Simulation summary

1. La4Sb2PS (space group P2/m): r²SCAN+rVV10 interband ε2 (0.5 eV) 0.87, interband ε2 (0.75 eV) 0.43, interband ε2 (1 eV) 0.98, interband ε2 (1.25 eV) 3.1, interband ε2 (1.5 eV) 6.3, interband ε2 (2 eV) 7.1
2. Ir2CrGe (space group I4/mmm): DFT (r2SCAN) interband ε2 (0.5 eV) 27, interband ε2 (0.75 eV) 25, interband ε2 (1 eV) 21, interband ε2 (1.25 eV) 23, interband ε2 (1.5 eV) 28, interband ε2 (2 eV) 34
3. full-Heusler Pd2HfSn: DFT (r2SCAN) interband ε2 (3 eV) 13, interband ε2 (5 eV) 16
4. Sc3AgO (space group Pm-3m): DFT (r2SCAN) interband ε2 (3 eV) 7.4, interband ε2 (5 eV) 8.6
5. ZrTaGa2 (space group Pnma): DFT (r2SCAN) interband ε2 (3 eV) 16, interband ε2 (5 eV) 13
6. Pd5AuSn3 (space group P63/mcm): DFT (r2SCAN) interband ε2 (3 eV) 9.6, interband ε2 (5 eV) 8.7
7. CaLaNi4Ge4 (space group P4/mmm): DFT (r2SCAN) interband ε2 (3 eV) 9.8, interband ε2 (5 eV) 8.8
8. Chevrel phase LuMo6S8: DFT (r2SCAN) interband ε2 (0.5 eV) 7.8, interband ε2 (0.75 eV) 3.1, interband ε2 (1 eV) 2.0, interband ε2 (1.25 eV) 1.7, interband ε2 (1.5 eV) 3.8, interband ε2 (2 eV) 15
9. Ba3SrPd (space group Pm-3m): DFT (r2SCAN) interband ε2 (0.5 eV) 33, interband ε2 (0.75 eV) 35, interband ε2 (1 eV) 21, interband ε2 (1.25 eV) 19, interband ε2 (1.5 eV) 13, interband ε2 (2 eV) 7.3
10. Ca5PdAg2 (space group Pbam): DFT (r2SCAN) interband ε2 (3 eV) 3.3, interband ε2 (5 eV) 2.9
11. MgRh3B (space group Imm2): DFT (r2SCAN) interband ε2 (3 eV) 11, interband ε2 (5 eV) 5.9
12. Zr2AlSi3 (space group Amm2): DFT (r2SCAN) interband ε2 (3 eV) 22, interband ε2 (5 eV) 14
13. Pd3RhTe6 (space group R3): DFT (r2SCAN) interband ε2 (0.5 eV) 86, interband ε2 (0.75 eV) 44, interband ε2 (1 eV) 31, interband ε2 (1.25 eV) 23, interband ε2 (1.5 eV) 22, interband ε2 (2 eV) 20
14. CaPtAl4Ge2 (space group R-3m): DFT (r2SCAN) interband ε2 (0.5 eV) 35, interband ε2 (0.75 eV) 16, interband ε2 (1 eV) 11, interband ε2 (1.25 eV) 7.9, interband ε2 (1.5 eV) 12, interband ε2 (2 eV) 12
15. CaCuP2 (space group Cmcm): DFT (r2SCAN) interband ε2 (3 eV) 8.7, interband ε2 (5 eV) 9.4
16. Y2Ni3AgSn4 (space group P-4m2): DFT (r2SCAN) interband ε2 (0.5 eV) 41, interband ε2 (0.75 eV) 35, interband ε2 (1 eV) 24, interband ε2 (1.25 eV) 17, interband ε2 (1.5 eV) 16, interband ε2 (2 eV) 12